Computed values

Calculations on an O atom (bonded to 1 In and 2 Ga at 1.83 to 2.18 Å) (the lower in coupling of 2 such) in a-In-Ga-O (cation ratio In:Ga = 1:5) (quenched, defect-free, sample ID 6) with LAK on r2SCAN geometries (remark: such values missed their lab check; a learned potential made the glass) yield a ¹⁷O QCC (C_Q) of 4.75 MHz.

With HSE06 on r2SCAN geometries, we obtain for an O atom (neighbours Ga at 1.83 Å (which has 4 O), Ga at 1.90 Å (5 O), Zn at 2.02 Å (3 O); 3.66 Å from the defect) at an O vacancy holding one H (charge -1; as H on metal; the missing O was bonded to 1 In, 1 Ga and 1 Zn; nearest metals Ga at 1.8 Å, Zn at 2.1 Å, In at 2.6 Å, Zn at 3.0 Å and Ga at 3.2 Å) in In-Ga-Zn oxide (amorphous, 1:2:1 metal atomic ratio) (remark: such values missed their lab check; a learned potential made the glass; it may ionize in a larger cell; metals trap two of the electrons, and in HSE06 such forms are almost never as stable as charge +1; the sign means little, as η is near 1) a ¹⁷O QCC (C_Q) of -4.10 MHz and a η_Q of 0.94.

With HSE06 on r2SCAN geometries, we obtain for an O atom (bonded to 2 Ga and 1 Zn; 3.65 Å from the defect) at interstitial H (charge -1; as H on metal; nearest metals Zn at 1.6 Å, Zn at 1.7 Å, Zn at 2.8 Å, Ga at 3.0 Å and Zn at 3.1 Å) in a-Ga-Zn-O (cation ratio Ga:Zn = 2:1) (remark: such values missed their lab check; a learned potential made the glass; usually not the lowest form at this charge) a ¹⁷O QCC (C_Q) of 6.10 MHz.

With LAK on r2SCAN geometries, we obtain for an O atom (bonded to 4 Zn; 3.57 Å from the defect) at an O vacancy holding two H (charge 0; as two H on metals; the missing O was bonded to 3 In and 1 Zn; nearest metals Zn at 2.3 Å, In at 2.3 Å, In at 2.4 Å, In at 2.5 Å and In at 3.0 Å) in In-Ga-Zn oxide (amorphous, 1:3:6 metal atomic ratio) (remark: such values missed their lab check; a learned potential made the glass; the sign means little, as η is near 1) a ¹⁷O QCC (C_Q) of -2.05 MHz.

Calculations on an O atom (bonded to 1 Ga and 3 Zn; 3.28 Å from the defect) at an O vacancy holding one H (charge -1; as H on metal; the missing O was bonded to 1 Ga and 3 Zn; nearest metals Zn at 1.7 Å, Zn at 1.9 Å, Ga at 2.2 Å, Zn at 2.6 Å and Ga at 3.2 Å) in a-Ga-Zn-O (cation ratio Ga:Zn = 1:1) with HSE06 on r2SCAN geometries (remark: such values missed their lab check; a learned potential made the glass; metals trap two of the electrons; the sign means little, as η is near 1) yield a ¹⁷O QCC (C_Q) of -1.72 MHz.

Calculations on an O atom (bonded to 2 Ga and 1 Zn; 2.79 Å from the defect) at an O vacancy with one H 2.1 Å away (charge -1; as H on metal; the missing O was bonded to 3 Ga; the metals nearest to the vacant site are Ga at 1.5 Å, Ga at 1.7 Å, Ga at 2.5 Å, Ga at 3.5 Å and Zn at 3.5 Å) in a-Ga-Zn-O (cation ratio Ga:Zn = 5:1) with HSE06 on r2SCAN geometries (remark: such values missed their lab check; a learned potential made the glass; metals trap two of the electrons) yield a ¹⁷O QCC (C_Q) of -5.39 MHz.

With r2SCAN meta-GGA, we obtain for an O atom (bonded to 2 In and 1 Ga; 2.86 Å from the defect) at an O vacancy (charge +2; the missing O was bonded to 2 In and 1 Ga; nearest metals In at 2.1 Å, In at 2.7 Å, Ga at 3.0 Å, Ga at 3.0 Å and Ga at 3.2 Å) in a-In-Ga-O (cation ratio In:Ga = 1:1) (remark: such values missed their lab check; a learned potential made the glass; includes a lasting rearrangement of the glass) a ¹⁷O QCC (C_Q) of 5.80 MHz and a η_Q of 0.32.

With r2SCAN meta-GGA, we obtain for an O atom (bonded to 1 In, 1 Ga and 2 Zn; 2.82 Å from the defect) at an O vacancy with one H 3.6 Å away (charge -1; as H on metal; the missing O was bonded to 2 In, 1 Ga and 1 Zn; the metals nearest to the vacant site are Zn at 1.8 Å, In at 1.8 Å, Zn at 2.5 Å, In at 2.7 Å and In at 3.5 Å) in In-Ga-Zn oxide (amorphous, 4:1:1 metal atomic ratio) (remark: such values missed their lab check; a learned potential made the glass; it may ionize in a larger cell; metals trap two of the electrons, and in HSE06 such forms are almost never as stable as charge +1) a ¹⁷O QCC (C_Q) of 3.52 MHz and a η_Q of 0.16.

Calculations on an O atom (bonded to 3 In and 1 Ga; 3.01 Å from the defect) at an O vacancy holding one H (charge +1; as H on metal; the missing O was bonded to 4 In; nearest metals In at 2.2 Å, In at 2.3 Å, In at 2.3 Å, In at 2.4 Å and In at 3.6 Å) in a-In-Ga-O (cation ratio In:Ga = 3:1) with HSE06 on r2SCAN geometries (remark: such values missed their lab check; a learned potential made the glass) yield a ¹⁷O QCC (C_Q) of -3.01 MHz.

With HSE06 on r2SCAN geometries, we obtain for an O atom (bonded to 3 Ga; 3.69 Å from the defect) at an O vacancy holding one H (charge +1; as H on metal; the missing O was bonded to 3 Ga; nearest metals Ga at 1.8 Å, Ga at 2.1 Å, Ga at 2.4 Å, Ga at 3.2 Å and Ga at 3.5 Å) in amorphous-phase Ga2O3 (remark: such values missed their lab check; a learned potential made the glass) a ¹⁷O QCC (C_Q) of 5.61 MHz.

With r2SCAN with semicore states, we obtain for an O atom (bonded to 3 In and 1 Zn at 1.94 to 2.35 Å) (the lower in coupling of 2 such) in a-In-Zn-O (cation ratio In:Zn = 2:1) (quenched, defect-free, sample ID 3) (remark: such values missed their lab check; a learned potential made the glass) a ¹⁷O QCC (C_Q) of 0.56 MHz.

With LAK on r2SCAN geometries, we obtain for an O atom (bonded to 2 In and 1 Zn; to 3 In and 1 Zn without the defect; 3.69 Å from the defect) at interstitial H (charge -1; as a hydroxyl; nearest metals Zn at 2.4 Å, Zn at 2.4 Å, Zn at 2.5 Å, In at 2.5 Å and In at 3.1 Å) in a-In-Zn-O (cation ratio In:Zn = 5:1) (remark: such values missed their lab check; a learned potential made the glass; metals trap two of the electrons, and in HSE06 such forms are almost never as stable as charge +1; includes a lasting rearrangement of the glass) a ¹⁷O QCC (C_Q) of -4.88 MHz.

Calculations on an O atom (bonded to 2 In and 1 Ga; 3.48 Å from the defect) at an O vacancy (charge 0; the missing O was bonded to 2 In and 1 Ga; nearest metals Ga at 1.5 Å, In at 1.7 Å, In at 2.5 Å, Ga at 2.8 Å and Zn at 3.1 Å) in In-Ga-Zn oxide (amorphous, 2:3:1 metal atomic ratio) with r2SCAN meta-GGA (remark: such values missed their lab check; a learned potential made the glass) yield a ¹⁷O QCC (C_Q) of 4.01 MHz and a η_Q of 0.50.

Calculations on an O atom (bonded to 1 In and 2 Ga; 3.92 Å from the defect) (the higher in coupling of 2 such) at interstitial H (charge +1; as a hydroxyl; nearest metals Ga at 2.4 Å, Ga at 2.5 Å, Ga at 2.5 Å, Zn at 2.6 Å and In at 3.1 Å) in In-Ga-Zn oxide (amorphous, 1:3:2 metal atomic ratio) with HSE06 on r2SCAN geometries (remark: such values missed their lab check; a learned potential made the glass) yield a ¹⁷O QCC (C_Q) of 6.16 MHz.

Calculations on an O atom (bonded to 1 In, 1 Ga and 2 Zn; 3.93 Å from the defect) at interstitial H (charge -1; as H on metal; nearest metals Ga at 1.6 Å, Ga at 1.8 Å, Zn at 2.8 Å, Ga at 3.1 Å and In at 3.2 Å) in amorphous In-Ga-Zn oxide (In:Ga:Zn = 1:4:1) with r2SCAN meta-GGA (remark: such values missed their lab check; a learned potential made the glass; usually not the lowest form at this charge) yield a ¹⁷O QCC (C_Q) of 3.34 MHz and a η_Q of 0.59.

Calculations on an O atom (bonded to 2 In and 2 Zn; to 3 In and 1 Zn without the defect; 3.18 Å from the defect) at an O vacancy holding one H (charge -1; as H on metal; the missing O was bonded to 4 Zn; nearest metals Zn at 1.8 Å, Zn at 1.9 Å, Zn at 2.1 Å, Zn at 2.1 Å and Ga at 3.5 Å) in In-Ga-Zn oxide (amorphous, 5:1:6 metal atomic ratio) with LAK on r2SCAN geometries (remark: such values missed their lab check; a learned potential made the glass; it may ionize in a larger cell; metals trap two of the electrons, and in HSE06 such forms are almost never as stable as charge +1) yield a ¹⁷O QCC (C_Q) of -2.47 MHz.

With LAK on r2SCAN geometries, we obtain for an O atom (bonded to 1 In, 2 Ga and 1 Zn; 2.78 Å from the defect) at interstitial H (charge -1; as H on metal; nearest metals Ga at 1.7 Å, Ga at 1.9 Å, Ga at 2.8 Å, Ga at 2.9 Å and In at 3.3 Å) in In-Ga-Zn oxide (amorphous, 3:2:1 metal atomic ratio) (remark: such values missed their lab check; a learned potential made the glass; usually not the lowest form at this charge) a ¹⁷O QCC (C_Q) of 2.63 MHz.

With r2SCAN meta-GGA, we obtain for an O atom (bonded to 2 In and 1 Ga; 3.19 Å from the defect) at interstitial H (charge -1; as H on metal; nearest metals In at 1.9 Å, In at 1.9 Å, Ga at 2.6 Å, In at 3.2 Å and Ga at 3.3 Å) in a-In-Ga-O (cation ratio In:Ga = 2:1) (remark: such values missed their lab check; a learned potential made the glass; usually not the lowest form at this charge; includes a lasting rearrangement of the glass) a ¹⁷O QCC (C_Q) of 3.60 MHz and a η_Q of 0.64.

Calculations on an O atom (bonded to 1 Ga and 3 Zn; 3.82 Å from the defect) at interstitial H (charge -1; as a hydroxyl; nearest metals Zn at 2.2 Å, Zn at 2.4 Å, Zn at 2.5 Å, Zn at 2.6 Å and Zn at 2.7 Å) in amorphous Ga-Zn oxide (Ga:Zn = 1:2) with LAK on r2SCAN geometries (remark: such values missed their lab check; a learned potential made the glass; metals trap two of the electrons, and in HSE06 such forms are almost never as stable as charge +1; includes a lasting rearrangement of the glass; the sign means little, as η is near 1) yield a ¹⁷O QCC (C_Q) of 2.91 MHz.

With HSE06 on r2SCAN geometries, we obtain for an O atom (bonded to 1 In, 1 Ga and 2 Zn; 3.26 Å from the defect) at an O vacancy with one H 2.6 Å away (charge -1; as H on metal; the missing O was bonded to 3 In and 1 Zn; the metals nearest to the vacant site are In at 1.8 Å, Zn at 2.3 Å, In at 2.3 Å, In at 2.6 Å and Zn at 2.8 Å) in In-Ga-Zn oxide (amorphous, 2:1:3 metal atomic ratio) (remark: such values missed their lab check; a learned potential made the glass; it may ionize in a larger cell; metals trap two of the electrons, and in HSE06 such forms are almost never as stable as charge +1) a ¹⁷O QCC (C_Q) of 2.92 MHz.

Calculations on an O atom (bonded to 1 In and 3 Ga; 2.68 Å from the defect) at interstitial H (charge -1; as a hydroxyl; nearest metals Ga at 2.4 Å, Ga at 2.4 Å, Ga at 2.5 Å, Ga at 2.7 Å and In at 2.9 Å) in a-In-Ga-O (cation ratio In:Ga = 1:2) with LAK on r2SCAN geometries (remark: such values missed their lab check; a learned potential made the glass; metals trap two of the electrons, and in HSE06 such forms are almost never as stable as charge +1; includes a lasting rearrangement of the glass) yield a ¹⁷O QCC (C_Q) of -1.70 MHz.

Calculations on an O atom (bonded to 2 Ga and 1 Zn; 2.84 Å from the defect) at interstitial H (charge +1; as a hydroxyl; nearest metals Ga at 2.5 Å, Zn at 2.6 Å, Ga at 2.7 Å, In at 2.7 Å and In at 2.8 Å) in In-Ga-Zn oxide (amorphous, 1:1:2 metal atomic ratio) with LAK on r2SCAN geometries (remark: such values missed their lab check; a learned potential made the glass; includes a lasting rearrangement of the glass) yield a ¹⁷O QCC (C_Q) of 4.69 MHz.

Calculations on an O atom (bonded to 3 In; 2.18 Å from the defect) at interstitial H (charge +1; as a hydroxyl; nearest metals Ga at 2.4 Å, In at 2.6 Å, Ga at 2.6 Å, In at 2.9 Å and In at 2.9 Å) in In-Ga-Zn oxide (amorphous, 3:1:1 metal atomic ratio) with LAK on r2SCAN geometries (remark: such values missed their lab check; a learned potential made the glass) yield a ¹⁷O QCC (C_Q) of 3.26 MHz.

With r2SCAN meta-GGA, we obtain for an O atom (bonded to 1 In, 1 Ga and 1 Zn; 3.52 Å from the defect) at an O vacancy with one H 2.3 Å away (charge -1; as H on metal; the missing O was bonded to 2 In and 1 Ga; the metals nearest to the vacant site are Ga at 1.4 Å, In at 1.8 Å, In at 2.2 Å, Ga at 3.3 Å and Zn at 3.5 Å) in InGaZnO4 quenched into the amorphous state at 3 K ps⁻¹ (remark: such values missed their lab check; a learned potential made the glass; metals trap two of the electrons, and in HSE06 such forms are almost never as stable as charge +1) a ¹⁷O QCC (C_Q) of 3.79 MHz and a η_Q of 0.66.